Compound  Space group  Case  Method  Remark  Result  experiment
In4AlP4As  R3m  -  mBEEF  -  calculated direct band gap 1.033 eV  -
gamma-Si3N4  -  -0.8% [110] uniaxial strain  HSE06  -  calculated direct band gap 4.752 eV; harmonic mean of the directional hole effective masses 0.712 mₑ; strain energy 1.155 meV atom⁻¹; σ (uniaxial, tension positive) -5.537 GPa  unstrained Si3N4 (c (cubic), Fd-3m): band gap = 4.8 eV
VNi2Pb  P2_1/m  -  SCAN  -  average DOS within approximately ±0.2 eV of the Fermi level 0.873 states/eV per atom  -
AgZrNO  P4/mmm  2.5 GPa  HSE06  -  average DOS within approximately ±0.2 eV of the Fermi level 0.176 states/eV per atom; mean magnitude of the group velocity on the Fermi surface 7.703 10⁵ m/s  -
MgCd3Ta2Pd18  I4mm  -  PET-OMAD-S (machine-learned potential)  -  heat of formation -0.4 eV atom⁻¹  -
CrCo4Ga3  P4/mmm  at 8 GPa  PBEsol  -  change in cell volume -3.458 %  -
MnCo4Pd4  I4/mmm  -  PBEsol  -  volume 13 Å³/atom  -
Sc4PdPt3  R-3m  -  MACE-MPA-0 (machine-learned potential)  -  lowest q = 0 optical phonon frequency ν_opt (minus sign if imaginary) 52.82 cm^-1  -
C22H12N2O2S  P-1  1.5 GPa  PBEsol+D3(BJ)  doubtful  conduction-band effective mass 4.08 mₑ  -
post-perovskite Ga2O3  -  -  PBEsol  -  heat of formation -1.7 eV atom⁻¹  Ga2O3 (C2/m): formation enthalpy = -1080 kJ/mol (298 K)
Li3AuS2  R32  -  PBEsol  doubtful  c 9.181 Å; average Li-site bond length (2 nearest neighbors) 2.324 Å  -
Mo2Ru5  R-3m  -  HSE06  -  calculated electronic band gap 0.0 eV  -
Hg2Cd3SSe4  R3m  -  PET-MAD-S 1.6 (machine-learned potential)  -  volume 29 Å³/atom  -
K2CAs2  I4/mmm  -  rSCAN  doubtful: it includes the strain energy of another functional's geometry  heat of formation 0.0 eV atom⁻¹  -
C5H12N2S  P2_1/c  1 GPa  r2SCAN+D3(BJ)  doubtful: two programs disagree under rVV10  a-axis lattice constant 8.738 Å; change in cell volume -7.305 %  -
BaAuSn  Pmmm  -  PBEsol  -  aggregate shear-wave velocity V_S 1.535 km s⁻¹; Debye temperature from elastic constants 163.7 K  -
Lu2CCl2  P-3m1  on the lattice of Sc2CCl2  HISS  -  calculated electronic band gap 1.6 eV  -
TaNbMn  Imma  alternating spin-up and spin-down (001) planes  PBEsol  -  mass per unit volume 11.75 g/cm^3; nearest-neighbor distance averaged over all atoms 2.624 Å  -
Pt7AuSn  Imm2  -  MACE-MPA-0 (machine-learned potential)  -  volume 16 Å³/atom  -
BiMoN3  Ama2  +2% strain along the [100] axis, no transverse cell relaxation  SevenNet-l3i5 (machine-learned potential)  -  strain energy 4.196 meV atom⁻¹; σ (uniaxial, tension positive) 4.096 GPa  -
ordered ZrI2.5Br0.5  Amm2  -  PET-OMat-S+D3(BJ) (machine-learned potential)  -  heat of formation -1.4 eV atom⁻¹  -
Fe5PtPdNi  Amm2  -  r2SCAN  -  average DOS within approximately ±0.2 eV of the Fermi level 0.680 states/eV per atom; near-E_F spin polarization -61.65 %; maximum site-projected spin moment 2.995 μB  -
NbSe2  P6_3mc  -  PBEsol+DMFT  -  largest long-lived d-shell local moment in the paramagnetic state 0.272 μB; maximum short-time (τ = 0) d-shell moment 1.715 μB; quasiparticle mass enhancement 1.185  -
W2MoS2Se4  P3m1  -  MN12-SX  -  calculated direct band gap 1.283 eV  -